DFT results

Compound; Space group; Case; experiment; Method; ΔHf [eV atom⁻¹]
tetragonal Na2Be4SiAs2; I4/mmm; -; -; HSEsol; -0.23
trigonal Ti4Ta5C8O2; P-3m1; -; -; r²SCAN+rVV10; -1.20
monoclinic Rb2PtS5; P2_1/m; -; -; r²SCAN+rVV10; -0.71
LiCu2Ga; P63/mmc; -; -; DFT-r2SCAN; -0.11
monoclinic Ca5Pd3Sb2; P2_1/m; NM calculation; -; r²SCAN+rVV10; -0.82
tetragonal BeSi2P2; I4_1/amd; -; -; DFT-r2SCAN; -0.32
tetragonal Er2Pd2In; P4/mbm; -; -; DFT-PBE; -0.88
trigonal LiRhS2; P-3m1; -; -; DFT-r2SCAN; -0.97
trigonal Rb2NdScSe4; P-3m1; -; -; r²SCAN+rVV10; -1.91
monoclinic KHoBeF6; P2_1/m; -; -; r²SCAN+rVV10; -3.96
monoclinic Na2RuO3; C2/m; -; -; DFT-r2SCAN; -1.53
α-PtO2; P-3m1; -; PtO2 (phase not stated): formation enthalpy -134 kJ/mol (298 K); HSE06+D3; -0.36
orthorhombic BaCu2SiSe4; Ama2; -; -; DFT-PBE; -0.79
rorisite (CaClF); P4/nmm; -; -; r²SCAN0; -3.59
orthorhombic ordered ZrBr0.5Cl1.5; Pnma; -; -; HSEsol; -1.80
orthorhombic W2HI2Br3; Ama2; -; -; r²SCAN+U+rVV10; -0.30